First-principles data

When TiMoV2N4 (P-6m2) (using the V2MoCrN4 cell parameters) is calculated with r²SCAN, the elastic stiffness coefficient c33 is 872.5 GPa, the elastic stiffness coefficient c44 is 264.4 GPa, the Poisson's ratio (Voigt–Reuss–Hill average) is 0.254, the longitudinal sound speed in the polycrystalline material is 10.07 km/s, the S-wave velocity of the polycrystalline material is 5.785 km/s and the elastic-constant Debye temperature T_D is 926.4 K.